PET-OMat-S (machine-learned potential) run on orthorhombic NbScO4 (Pmn21), -2% [001] uniaxial strain finished: volume = 11.9 Å³/atom
DFT (PBE) run on orthorhombic B3AlP2Sb2 (Amm2) finished: volume = 17.1 Å³/atom